Computed values

## Y3ScO6 in R3, No. 146
DFT (PBEsol) results
calculated E_gap: 4.5 eV

## C18H10F3NO6S4 in P-1, at 3 GPa
TM results
calculated E_gap: 1.0 eV